First-principles data

Formula	Symmetry	Functional	Computed band gap [eV]
Zn4CdRb2As4	Cmcm	r2SCAN	0.46